Computed values

Formula & Symmetry & Theory & Magnetic moment per atom [μB/atom] \\
\hline
Y2MgCo2 intermetallic & Immm & DFT-r2SCAN & 0.00 \\
Lu15Co16Ni17 intermetallic & F-43m & DFT-r2SCAN & 0.44 \\
AuAl31Sn16Te16 & P2 & HSEsol & 0.00 \\
BaMg2(AsO4)2 & R-3 & DFT-r2SCAN & 0.00 \\